Computed values

Compound  Space group  Case  Functional  Remark  Result
MoSi2-type HfPd2(112) surface  -  -  r²SCAN  -  work function 3.99 eV
orthorhombic calcium platinum nitride Ca3PtN(101) surface  Pnma  -  r²SCAN  -  specific surface energy 0.80 J/m2
hexagonal Zr2CTe  P63/mmc  -  r²SCAN  -  E_f -1.05 eV/atom
tetragonal zirconium copper silicide ZrCu6Si2  P4/mmm  -  r2SCAN+rVV10  -  E_f -0.26 eV/atom
U2Pt2In  P42/mnm  no spin  r²SCAN  -  V/N 21.1 Å³/atom
CdI2-type HfSe2  -  -  r2SCAN+rVV10  -  shear elastic modulus 25 GPa; Young's modulus E 61 GPa
monoclinic barium titanium oxide BaTi5O11  P21/c  Be at an interstitial site  r2SCAN, against HSE06's band edges  -  depth ΔE of the deepest defect level from the closer of Ec and Ev 0.48 eV
B4 ZnO  -  H at an interstitial site  the study of a defect in DD-RSH-CAM (with r2SCAN's lattice and size correction)  -  E_f(H_i⁺) at the VBM (DD-RSH-CAM, relative to H2 gas) -1.90 eV
rhombohedral Ca2YSbO6  R-3  -  r²SCAN  -  shear elastic modulus 77 GPa; Young's modulus E 196 GPa
U8NbSb8Te7  I4mm  -  r2SCAN+rVV10  the magnetic order is undecided  maximum atomic magnetic moment μ_max 2.77 Bohr magnetons; magnetization 0.35 T; magnitude of the spin polarisation P at the Fermi energy 58 %; energy change from FM to the most stable non-FM ordering -3 meV per magnetic atom
hexagonal scandium cobalt phosphide Sc2Co12P7(12-31) surface  P-6  -  r²SCAN  on the CoP2 side of (12−31), N next to Sc, H to Co  r2SCAN activation energy for dissociation of adsorbed NH3 0.71 eV; r2SCAN transition-state energy for NH3 dissociation -0.466 eV
SrPt4Si4  I422  (100) surface  r²SCAN  -  specific surface energy 1.11 J/m2
Pb3Bi2Te6  R-3m  -  r2SCAN+rVV10  -  bulk modulus 36 GPa
AgIn(SeO4)2  C2/m  (001) surface  r²SCAN  -  specific surface energy 0.35 J/m2
monoclinic cesium tungsten chloride CsWCl6  C2/c  -  r²SCAN  -  shear elastic modulus 5 GPa; Young's modulus E 13 GPa
Bi2Te3  R-3m  W on Bi's site  the study of a defect in HSE06 (with r2SCAN+rVV10's lattice and size correction)  -  EC − ED (HSE06) 0.68 eV; deepest defect transition level measured from the nearer of the VBM and CBM (HSE06) 0.18 eV
monoclinic barium manganese zirconium oxide Ba16Mn7ZrO32  C2/m  -  r2SCAN+U  -  E_f -2.73 eV/atom
monoclinic Ba2SiSe2S2  P21/m  -  r²SCAN  -  ρ 4.28 g/cc; E_compound − E_competing phases -16 meV/atom; cohesive energy (E_coh) 4.63 eV/atom
Ta2Cu  I4/mcm  (332) surface  r²SCAN  -  work function 4.34 eV
Zr5N6  C2/m  -  r2SCAN+rVV10  -  computed VBM–CBM gap 0.00 eV
orthorhombic Bi2Se2S  Pnma  -  r2SCAN+rVV10  -  ρ 7.47 g/cc; E_compound − E_competing phases 9 meV/atom; cohesive energy (E_coh) 3.15 eV/atom
NdMn4Si2  Cmmm  -  r²SCAN  4f levels left out  computed VBM–CBM gap 0.00 eV
Ca2AgInTe4  I-42m  -  an optimally tuned hybrid (PBE-based, with a spin-orbit correction)  -  computed Eg,dir − Eg,fund (OT hybrid functional) 0.02 eV
rhombohedral Cd3InSbTe3  R3m  -  G₀W₀@r2SCAN (with r2SCAN's spin-orbit coupling added)  -  computed lowest direct energy gap at the G0W0 level including spin–orbit interaction 0.87 eV; computed energy of the minimum direct gap above Eg in G₀W₀ with SO coupling 0.00 eV